Computed values

NaIO3 (sodium iodate) [P63] by r²SCAN → basal-plane hole effective mass 7.5 mₑ, hole effective mass along the c axis 7.6 mₑ
BaAuScTe2Se [Cmcm] by r2SCAN+rVV10 → hole eff. mass (a direction) 0.19 mₑ, mh* along b 0.71 mₑ, hole effective mass along the c axis 0.88 mₑ
C4H7ONICl [P-1] by r2SCAN+rVV10 → effective mass of holes at an angle of 16° to [1−1−1] 1.2 mₑ, hole effective mass at 34° from the normal to the bc plane 4.1 mₑ, effective mass of holes at an angle of 8° to [01−1] 13 mₑ
Sr2TiMoO6 [C2/m] by r2SCAN+U → effective mass of holes normal to the (100) plane 3.0 mₑ, mh* along b 4.8 mₑ, hole effective mass along the c axis 7.5 mₑ